Compound  Symmetry  System  Theory  Result
tetragonal Au4Pt  #87  neutral Au on the Pt site (Au_Pt), 30-atom cell, Pt-rich  DFT (r2SCAN)  E_form -0.16 eV
BeCu2Br4  I-42m  (100) surface, 5.6 Å film  DFT (r2SCAN)  surface formation energy 0.15 J m⁻²